DFT results

V2CoNi2Si4 (I4mm), (100) surface, 3.8 Å film by HSE (remark: doubtful: it includes the strain energy of another functional's geometry) => surface formation energy 1.60 J/m²
Cl$_{2}$I$_{4}$Rb$_{2}$Tc (C2/m, No. 12), (110) slab, 18.3 Å slab by r²SCAN => surface formation energy 0.07 J/m²
Ni$_{2}$RhSc$_{4}$ (R$\bar{3}$m, No. 166), (0001) slab, 7.2 Å slab by GGA-PBEsol => surface formation energy 1.10 J/m²
Pd$_{4}$ScSn$_{2}$Y (R$\bar{3}$m, No. 166), (11$\bar{2}$0) slab, 9.3 Å slab by GGA-PBEsol => surface formation energy 1.23 J/m²
LuNaO$_{2}$ (R$\bar{3}$m, No. 166), (10$\bar{1}$0) slab, 9.5 Å slab by HSE => surface formation energy 1.82 J/m²
C$_{6}$TaV$_{5}$ (C2/m, No. 12), (010) slab, 13.3 Å slab by r²SCAN => surface formation energy 3.16 J/m²
Ga$_{2}$Ru (Fddd, No. 70), (001) slab, 8.7 Å slab by r²SCAN+D3(BJ)-ATM => surface formation energy 2.02 J/m²
RuCu2Al6 (P-3m1), (0001) surface, 10.2 Å film by GGA-PBEsol => surface formation energy 1.43 J/m²
LaRhGa3 (I4mm), (100) surface, 8.6 Å film by r²SCAN+SOC (remark: doubtful: it includes the strain energy of another functional's geometry) => surface formation energy 1.17 J/m²
hexagonal CoS, (10$\bar{1}$0) slab, 14.3 Å slab by HSE (remark: doubtful: it includes the strain energy of another functional's geometry) => surface formation energy 0.61 J/m²
As$_{4}$B$_{2}$In$_{3}$P (Imm2, No. 44), (010) slab, 7.6 Å slab by HSE (remark: doubtful: it includes the strain energy of another functional's geometry) => surface formation energy 0.49 J/m²
FeZn (P4/mmm, No. 123), (110) slab, 8.9 Å slab by GGA-PBEsol => surface formation energy 1.91 J/m²
CaGa$_{4}$Ni (Pmma, No. 51), (001) slab, 13.6 Å slab by PET-OMat-S (machine-learned potential) => surface formation energy 0.59 J/m²
CoScZr$_{2}$ (Pnma, No. 62), (110) slab, 7.6 Å slab by vdW-DF3-opt2 (remark: doubtful: it includes the strain energy of another functional's geometry) => surface formation energy 1.80 J/m²
LiC2HO2 (P-1), (010) surface, 14.1 Å film by N12 => surface formation energy 0.26 J/m²
Pt5Pd4 (Immm), (010) surface, 8.3 Å film by GGA-PBEsol => surface formation energy 2.32 J/m²
H$_{6}$Mg$_{2}$Ru (Fm$\bar{3}$m, No. 225), (111) slab, 11.4 Å slab by BLYP (remark: doubtful: it includes the strain energy of another functional's geometry) => surface formation energy 0.25 J/m²
F$_{6}$SrTe (C2/m, No. 12), (100) slab, 4.5 Å slab by r²SCAN => surface formation energy 0.32 J/m²
Sc3CoAg2 (Cmmm), (010) surface, 6.8 Å film by SevenNet-l3i5 (machine-learned potential) => surface formation energy 1.02 J/m²
Ga$_{2}$Pd$_{7}$Sc (I4/mmm, No. 139), (100) slab, 8.0 Å slab by HSE (remark: doubtful: it includes the strain energy of another functional's geometry) => surface formation energy 1.48 J/m²
Ta (Im$\bar{3}$m, No. 229), (311) slab, 6.4 Å slab by PET-MAD-S 1.6 (machine-learned potential) => surface formation energy 3.01 J/m²; vs experiment: Ta (bcc, Im-3m): mean surface energy 2.9 J/m² (value for 0 K)
La$_{4}$Sc (I4/mmm, No. 139), (101) slab, 10.7 Å slab by PET-OMat-S (machine-learned potential) => surface formation energy 0.80 J/m²
F$_{6}$Mn$_{2}$Sr (P$\bar{3}$1m, No. 162), (10$\bar{1}$1) slab, 7.0 Å slab by GGA-PBEsol => surface formation energy 0.40 J/m²
Ge3O4 (Pbam), (010) surface, 20.9 Å film by r²SCAN+rVV10 => surface formation energy 0.62 J/m²
ScTiNi2 (P4/mmm), (110) surface, 6.4 Å film by r²SCAN => surface formation energy 1.53 J/m²
In4SbTe3 (I4/mmm), (100) surface, 12.3 Å film by SOGGA (remark: doubtful: it includes the strain energy of another functional's geometry) => surface formation energy 0.35 J/m²
CuTaZn$_{2}$ (P4mm, No. 99), (110) slab, 4.0 Å slab by HISS+SOC (remark: doubtful: it includes the strain energy of another functional's geometry) => surface formation energy 1.71 J/m²
Ru2IrSi3 (P4/mmm), (110) surface, 8.3 Å film by TM (remark: doubtful: it includes the strain energy of another functional's geometry) => surface formation energy 1.51 J/m²
Ba$_{2}$Se$_{4}$Ti (I4/mmm, No. 139), (100) slab, 9.8 Å slab by r²SCAN => surface formation energy 0.40 J/m²
AuTaW (P4/nmm, No. 129), (100) slab, 8.2 Å slab by SCAN+rVV10 (remark: doubtful: it includes the strain energy of another functional's geometry) => surface formation energy 2.89 J/m²
Ag$_{3}$Te (P6$_{3}$/mmc, No. 194), (0001) slab, 9.5 Å slab by r²SCAN => surface formation energy 0.62 J/m²
L21 InPt$_{2}$Sc, (110) slab, 4.6 Å slab by HSE (remark: doubtful: it includes the strain energy of another functional's geometry) => surface formation energy 1.16 J/m²